Simulation summary

r2SCAN gives the (110) surface of MgZn3Te4 (I-42m) a surface energy of 0.3 J/m2.